Simulation summary

## C4H5BrClN3 [P-1], +1.5% biaxial strain in the (001) plane
rVV10 results
calculated minimum direct energy gap: 2.270 eV

## C18H8N4O2 [C2/m], at 2 GPa
vdW-DF-cx results
calculated minimum direct energy gap: 1.322 eV

## C6H16B2Cl4N2 [P-1], +3% biaxial strain in the (001) plane
r2SCAN+D3(BJ)-ATM results
calculated minimum direct energy gap: 6.529 eV

## CBr4 [I-42m, No. 121], pressure: 3 GPa
HISS+SOC results
calculated minimum direct energy gap: 4.498 eV
hole effective mass m_h* harmonically averaged over directions: 1.059 mₑ

## BaSrSc4O8 [F-43m, No. 216]
HSE06 results
calculated minimum direct energy gap: 5.558 eV

## CuAg2VS3Se [Cm, No. 8]
r2SCAN0 results
calculated minimum direct energy gap: 2.843 eV

## Mg3STe2 [P3m1, No. 156]
M06-SX results
calculated minimum direct energy gap: 2.602 eV

## C18H16Se2 [P21/c, No. 14]
RS-DDH results
calculated minimum direct energy gap: 4.507 eV

## alpha-CF4 [C2/c], at 1.5 GPa
HSE06+D3 results
calculated minimum direct energy gap: 12.24 eV

## MgSn4S5 [I4/m, No. 87]
HSE06 results
calculated minimum direct energy gap: 1.171 eV

## antiperovskite Ca3SnO [Pm-3m], +1.5% biaxial strain in the (110) plane
GW (G0W0@r2SCAN) results
calculated minimum direct energy gap: 0.767 eV

## Ga8Se5S3 [P3m1], at 0.5 GPa
HSE06+D3 results
calculated minimum direct energy gap: 2.033 eV